Simulation summary

| formula | symmetry | system | functional | result |
|---|---|---|---|---|
| TiMnRh₂ | P4/mmm | - | PBEsol | D(E) averaged from about 0.4 eV below to about 0.4 eV above EF 0.511 states/eV per atom; degree of spin polarisation around EF 4.83 %; largest local spin magnetic moment μ_spin 3.833 μB |
| Ag₈In₃ | C2/m | - | optB88-vdW | D(E) averaged from about 0.4 eV below to about 0.4 eV above EF 0.278 states/eV per atom |
| YZr₂N₃ | P-3m1 | hafnium incorporated on the zirconium sublattice (HfZr), sublattice concentration 1/8 | PBEsol | D(E) averaged from about 0.4 eV below to about 0.4 eV above EF 0.280 states/eV per atom |
| Pd2Au5Ag | Pbam | neutral Au vacancy (site 2 of 3), 32-atom cell | PBEsol | D(E) averaged from about 0.4 eV below to about 0.4 eV above EF 0.397 states/eV per atom |
| MgScPt₄Si₂ | Amm2 | copper incorporated on the platinum sublattice (CuPt) (site 2 of 2), sublattice concentration 1/12 | r2SCAN+SOC | D(E) averaged from about 0.4 eV below to about 0.4 eV above EF 0.289 states/eV per atom |
| Mo₂As₃ | P-6m2 | - | PBEsol | D(E) averaged from about 0.4 eV below to about 0.4 eV above EF 0.298 states/eV per atom |
| YMn₆Ga₂Sn₄ | P6/mmm | lead incorporated on the tin sublattice (PbSn) (8-fold site), sublattice concentration 1/12 | SCAN+rVV10 | D(E) averaged from about 0.4 eV below to about 0.4 eV above EF 0.589 states/eV per atom; degree of spin polarisation around EF -43.40 %; total spin moment ms of the cell 44.02 μB; largest local spin magnetic moment μ_spin 2.762 μB |
| Pd₁₈Tl₂In₂₅ | Cm | intermediate pair configuration | r2SCAN | D(E) averaged from about 0.4 eV below to about 0.4 eV above EF 0.262 states/eV per atom |
| A15 Nb₃Ir | - | platinum incorporated on the iridium sublattice (PtIr), sublattice concentration 1/8 | r2SCAN+rVV10 | D(E) averaged from about 0.4 eV below to about 0.4 eV above EF 0.726 states/eV per atom |
| Sc5Hf3N8 | R-3m | As substituting for N (next to 3 Hf and 3 Sc), 1 in 16 | optB88-vdW | D(E) averaged from about 0.4 eV below to about 0.4 eV above EF 0.219 states/eV per atom |
| ZrTi₄Pt₃Si₈ | Pm | palladium incorporated on the platinum sublattice (PdPt) (site 2 of 3), sublattice concentration 1/6 | r2SCAN | D(E) averaged from about 0.4 eV below to about 0.4 eV above EF 0.486 states/eV per atom |
| VO | P4/nmm | - | HSE06 | D(E) averaged from about 0.4 eV below to about 0.4 eV above EF 0.464 states/eV per atom |